Compound & Symmetry & Functional & Remark & Result \\
\hline
Ir3NiSi2 & I-42d & r2SCAN-L & doubtful: it includes the strain energy of another functional's geometry & ΔE_f -0.5 eV per atom \\
SrRu2Ga2 & I4/mmm & PBEsol+DMFT & - & largest lasting magnetic moment of any d shell in the paramagnetic regime 0.308 μB; maximum instantaneous local moment of a d shell 1.525 μB; quasiparticle mass enhancement factor m*/m_b 1.343 \\